We ran RPBE on a regular arsenic-arsenic bond near the interface of Al2O3 with the arsenic-terminated (001) face of In0.5Ga0.5As (1.2 Å into the In0.5Ga0.5As from interface 2, the lower As-terminated (001) face of In0.5Ga0.5As against Al2O3, total charge 0, reaction: among the atoms of As-As + HF, a step that breaks As-H, As-As and Al-F and forms As-As, As-H, Al-O, Al-F, O-Al and Al-F) (remark: one path at one site in one model; not checked against measurements) and found that its EIS relative to neutral site + HF(g) is -0.22 eV and its final-state energy, EFS, with the bare neutral site and HF in the gas phase as the energy zero is -1.03 eV.

We ran DFT (r2SCAN) on an H atom (neighbours Zn at 1.62 Å (which has 3 O), Zn at 1.63 Å (3 O); nearest O at 2.63 and 2.84 Å) at an O vacancy holding one H (charge -1; as H on metal; the missing O was bonded to 3 Zn; nearest metals Zn at 1.7 Å, Zn at 1.7 Å, Zn at 2.8 Å, Zn at 3.1 Å and In at 3.1 Å) in non-crystalline In-Zn oxide of metal composition In:Zn = 1:2 (remark: such values missed their lab check, which had only other elements; a learned potential made the glass; it may ionize in a larger cell; metals trap two of the electrons, and in HSE06 such forms are almost never as stable as charge +1; includes a lasting rearrangement of the glass) and found that its ²H C_Q is 0.058 MHz and its quadrupolar asymmetry parameter ηQ is 0.82.

When substitutional La on the Ca site next to substitutional O on the F site (La_Ca–O_F) in cubic CaF2 (charge 0, atom: Ca with 1 O at 2.31 Å and 7 F at 2.36 to 2.42 Å, 2.3 Å from the defect) is calculated with DFT (r2SCAN), the ground-state partial charge on calcium from Bader analysis is 1.67 e and the shift in the QTAIM atomic charge of Ca from its value in the defect-free crystal is -0.02 e.

When the band of the O-H stretch of weakly hydrogen-bonded OH bonded to Si (the lower in wavenumber of 2 such; one mode per cell) at the reacting site before the step O-H* + BCl3 → O-BCl2* + HCl on (101) surface of α-cristobalite SiO2 with 4.9 Q³ silanols/nm² (A_cell = 1.6 nm²) is calculated with DFT (PBEsol), the average length of the bonds undergoing the stretching vibration is 0.984 Å.

We ran DFT (r2SCAN) on an In atom (bonded to 5 O; 3.26 Å from the defect) at an O vacancy (charge +2; the missing O was bonded to 1 In and 3 Zn; nearest metals Zn at 2.1 Å, Zn at 2.1 Å, In at 2.5 Å, Zn at 2.8 Å and In at 3.3 Å) in non-crystalline In-Zn oxide of metal composition In:Zn = 1:3 (remark: not checked against measurements; a learned potential made the glass; without the cell's charged background, about 0.2 eV higher per unit of positive charge; with the core hole its sign may differ) and found that its In 1s binding energy shift in the initial-state approximation, relative to the In mean in the pristine film is 0.14 eV and its initial-state chemical shift of the In 1s XPS binding energy from the same atom's defect-free value is 0.05 eV.

When interstitial Mo in MgZnSe2 (P-4m2) (an ordered alloy) is calculated with r2SCAN+rVV10, the nearest-neighbour Mo–Se distance, charge state +3 is 2.71 Å, the nearest-neighbour Mo–Se distance, charge state +2 is 2.64 Å, the nearest-neighbour Mo–Zn distance, charge state +1 is 2.57 Å, the nearest-neighbour Mo–Zn distance, charge state 0 is 2.56 Å and the nearest-neighbour Mo–Zn distance, charge state -1 is 2.49 Å.

When the reaction NiCp(NO)* → Ni(NO)* + (Cp)* on Al/Ni-terminated NiAl(110) precovered with 4.3 C2H5 per nm² (lateral cell area: 0.94 nm²) is calculated with harmonic transition-state theory on r2SCAN+rVV10//rev-vdW-DF2 (remark: the same calculation in rev-vdW-DF2 missed its lab check on clean surfaces' barriers; the layer rearranges into a higher form than its reference, and a lower one may exist; a lower path may have been missed; only an estimate, as no saddle converged; may be too fast, as any rise to the separated fragments isn't counted), the log10 of the forward rate constant in s⁻¹ at 200 °C is -12.4, the log10 of the forward rate constant in s⁻¹ at 300 °C is -7.7, the log10 of the forward rate constant in s⁻¹ at 400 °C is -4.5 and the log10(sr) at 300 °C, with sr the reactive sticking coefficient without blocking by the layer is -4.6.

When a Zn atom (bonded to 4 O; to 5 O without the defect; 2.33 Å from the defect) at an O vacancy (charge 0; the missing O was bonded to 2 In and 2 Zn; nearest metals In at 1.9 Å, In at 1.9 Å, Zn at 2.2 Å, Zn at 2.3 Å and Ga at 3.4 Å) in amorphous InGaZnO4 quenched at 3 K/ps is calculated with LAK on r2SCAN geometries (remark: such values missed their lab check; a learned potential made the glass), the electric quadrupole interaction constant C_Q(⁶⁷Zn) is 31.7 MHz.

When free-standing graphene with a four-atom hole (one C and its three neighbours) (68-atom sheet supercell) is calculated with r2SCAN+rVV10, the radius of the widest straight channel through the sheet (to the nuclei) is 2.25 Å, the out-of-plane buckling is 0.00 Å and the largest displacement of an atom as the defect relaxes is 0.43 Å.

We ran DFT (r2SCAN) on substitutional Ti on the Al site at a mixed-type threading dislocation with b = a + c in AlN (No. 186) (1/3⟨11-23⟩(1-100) slip system, dislocation line along [0001], lowest-energy core configuration found, 1 defect per 10.0 Å of dislocation length) (remark: not checked against measurements) and found that its charge transition level ε(+1/0) at the dislocation core, relative to the bulk VBM is 2.64 eV, its charge transition level ε(0/-1) at the dislocation core, relative to the bulk VBM is 3.09 eV, its charge transition level ε(-1/-2) at the dislocation core, relative to the bulk VBM is 3.41 eV, its ε(+1/0) − E_VBM in the bulk is 3.23 eV and its ε(0/-1) − E_VBM in the bulk is 4.37 eV.

When Nb on Hf's site next to a vacancy of O in monoclinic HfO2 (P21/c) (charge +1, on the O site with 4 Hf at 2.14 to 2.25 Å, atom: O with 1 Nb at 1.93 Å and 2 Hf at 2.13 to 2.19 Å, 1.9 Å from the defect) is calculated with PBEsol ΔSCF on r2SCAN geometries (remark: such values missed their lab check), the O 1s XPS chemical shift vs. the equivalent site in the defect-free crystal is 0.58 eV and the O 1s core-level binding energy shift relative to the average over O sites in the perfect crystal is 0.34 eV.

We ran optB88-vdW//rev-vdW-DF2 on the reaction TiBr4* → TiBr3* + Br* on Al-terminated γ-TiAl(110) precovered with 8.8 CH3 per nm² (lateral cell area: 1.37 nm²) (remark: the same calculation in rev-vdW-DF2 missed its lab check on clean surfaces' barriers; the surface itself rearranges; counts from the reactant's rearranged layer; the top may be too high, as its layer is in a higher form than the reactant's; the search may have missed a lower arrangement of the layer; may include a further rebuilding of the surface; the layer is metastable; only an estimate, as no saddle converged) and found that its transition-state energy referenced to the vapor-phase reactant is 0.16 eV.

When Ge_As at the As core of the Lomer edge dislocation in GaAs (No. 216) (Burgers vector 1/2⟨110⟩, line along ⟨110⟩, glide plane (001), core structure: 5/7 ring, one defect per 16.0 Å of line) is calculated with HSE06 on r2SCAN geometries (remark: the same calculation in r2SCAN missed its lab check in Si; includes the potential of a charged line, which depends on the cell; the crystal between the cell's cores is strongly sheared), the defect–dislocation binding energy at EF = EV + 0.28 eV, positive for attraction is 0.78 eV and the defect–dislocation binding energy at EF = EV + 0.69 eV, positive for attraction is 0.78 eV.

We ran DFT (r2SCAN) on substitutional S on the Si site (S_Si) in zinc-blende Si0.5Ge0.5 (No. 216) (an ordered alloy, charge 0, Td symmetry, atom: the defect's S, with 4 Ge as neighbours) (remark: the cell may be too small; may depend on the cell's size and k-points) and found that its on-site force constant along the stiffest axis (all other atoms fixed) is 3.91 eV/Å², its second-largest eigenvalue of the single-atom Hessian (all other atoms frozen) is 3.89 eV/Å² and its on-site force constant along the softest direction (all other atoms fixed) is 3.86 eV/Å².

When MoO2Cl2 on fluorine-treated anatase TiO2(001), terminal F density 4.7 nm⁻² (non-dissociative adsorption, θ = 0.78 nm⁻²) is calculated with r2SCAN+rVV10 (remark: the real surface's reconstruction is left out), the shortest Cl_ads–Ti_surf bond distance is 2.51 Å, the shortest O_ads–Ti_surf bond distance is 2.00 Å, the shortest Mo_ads–O_surf bond distance is 1.97 Å, the largest Mo-Cl bond length change upon adsorption is 0.224 Å and the largest Mo-O bond length change upon adsorption is 0.100 Å.

When a gain peak (mostly the rock of CH3 bonded to N; the highest in wavenumber of 3 such) in the infrared difference spectrum (after less before, reacting groups only, field normal to the surface, 20 cm-1 line width) of the step SiMe3(NMe2) → SiMe3* + NMe2* on bare monoclinic ZrO2(-111) (1.3 nm² cell) is calculated with r2SCAN+rVV10 (remark: such values missed their lab check in r2SCAN+rVV10; the product may have lower forms), the harmonic frequency ω is 1204 cm⁻¹.

We ran HSE06 on r2SCAN geometries on Li_i at the (0001) single Shockley SF (3,1) in SiC (No. 186) (4H polytype, Zhdanov stacking sequence running towards the silicon face, in the +1 charge state) (remark: not checked against measurements) and found that its segregation energy at the lowest site near the fault centre, negative if bound, from the lower-energy side of the polar fault is 0.010 eV.

We ran hybrid DFT (HSE06) on substitutional W on the Hf site next to a vacancy on the Zr sublattice (W_Hf–V_Zr) in ordered Hf0.5Zr0.5O2 (No. 7) (polar orthorhombic phase, Hf and Zr in alternate (001) planes, charge -3, spin 1/2, about C1 symmetry, nucleus: W with 7 O at 1.77 to 2.50 Å, part of the defect and with the most spin) (remark: transition-metal guests' couplings missed their lab check; the orbital term is left out, and may be large; the isotropic part lacks core polarization; in a test radical the isotropic part was over 25% off the all-electron value) and found that its dipolar hyperfine constant T(¹⁸³W) (A∥ = A_iso + 2T) is -33.3 MHz.

We ran DD-r2SCAN on substitutional Cd on the Ge site (Cd_Ge) in argutite (GeO2) (energetically preferred configuration in each charge state) (remark: not checked against measurements) and found that its defect relaxation volume in charge state -2 at EF = E_VBM is 15.6 Å³, its relaxation volume (charge state -2, electron reservoir at the CBM) is -1.1 Å³, its change in formation energy per unit tensile biaxial strain in the (001) plane for charge state -2 with the Fermi level at the valence band maximum is -311 meV/% and its first derivative of the defect formation energy with respect to tensile strain, [100] uniaxial stress, q = -2, Fermi level pinned at the top of the valence band is -81 meV/%.

When an O atom (neighbours Zn at 1.99 Å (which has 4 O), Zn at 2.03 Å (4 O), In at 2.11 Å (5 O), In at 2.12 Å (5 O); 2.42 Å from the defect) at interstitial H (charge -1; as H on metal; nearest metals Zn at 1.8 Å, In at 2.0 Å, Zn at 2.6 Å, Ga at 2.8 Å and Ga at 2.9 Å) in amorphous 1:3:2 indium-gallium-zinc oxide is calculated with HSE06 ΔSCF on r2SCAN geometries (remark: not checked against measurements; a learned potential made the glass; usually not the lowest form at this charge; without the cell's charged background, about 0.2 eV higher per unit of positive charge), the O 1s chemical shift in binding energy, referenced to the average of all O sites in the defect-free film is -0.86 eV.

When an In atom (neighbours O at 2.09, 2.15, 2.17, 2.18, 2.20 and 2.30 Å; nearest metal In at 3.04 Å; 4.76 Å from the defect) at an O vacancy (charge +1; the missing O was bonded to 3 Ga; nearest metals Ga at 1.6 Å, Ga at 1.8 Å, Ga at 2.1 Å, In at 3.1 Å and Ga at 3.6 Å) in amorphous In-Ga oxide (In:Ga = 1:2) is calculated with HSE06 on r2SCAN geometries (remark: a learned potential made the glass; it may ionize in a larger cell; this form is never the stable one in HSE06), the s-projected atomic spin population (PAW sphere) is 0.003 electrons, the p component of the local spin magnetization in the PAW sphere is 0.001 electrons and the d-orbital spin population in the atom's PAW sphere is 0.001 electrons.

When I atom transfer from adsorbed AlHI2 to the Al-terminated Ni2Al3(10-11) surface, leaving AlHI* is calculated with rev-vdW-DF2, the TS Al···I distance (bond cleavage) is 3.31 Å, the imaginary frequency of the transition state (magnitude, rigid slab) is 51 cm⁻¹, the net charge on the adsorbate at the saddle point (Bader partitioning) is -1.47 e and the change in forward activation energy on including zero-point energy is 0.01 eV.

We ran harmonic transition-state theory on rev-vdW-DF2 on the decomposition of surface-bound SiH3Cl to surface-bound SiH3 and Cl on Si-terminated IrSi(011) (b < a < c) bearing an F precoverage of 5.1 per nm² (lateral cell area: 1.57 nm²) (remark: this method missed its lab check on clean surfaces' barriers) and found that its log10 kb (s⁻¹ per site, unit coverages) at 300 °C is -8.6 and its log10(sr) at 300 °C, with sr the reactive sticking coefficient without blocking by the layer is -13.6.

We ran binary-encounter-Bethe (BEB) theory on Hartree-Fock orbitals with an ωB97M-V threshold on gaseous SbH2(NEtMe) (name: (ethylmethylamido)dihydridoantimony) (remark: this method missed its lab check) and found that its maximum total electron-impact ionization cross section is 15.8 Å².